Computed values

Crystal	Space group	Case	Theory	Density of states within about 0.2 eV of the Fermi level [states/eV per atom]	Energy relative to the unstrained cell [meV/atom]	Uniaxial stress, positive in tension [GPa]
Al4 Co1 Ni1 Ru2	R-3m, No. 166	+3.6% axial strain along [0001] at fixed cross-section	PBE	0.231	15.89	10.74